DFT results

1. Mg2La2Ag3AuGa2 (#5): BLYP density of states within about 0.2 eV of the Fermi level 0.682 states/eV per atom